{"formula": "Sn2Zn2LaMg2", "sg": "R-3m", "case": "(11-20)-oriented surface, 7.0 Å film", "xc": "HSE06", "work function Φ [eV]": 3.71}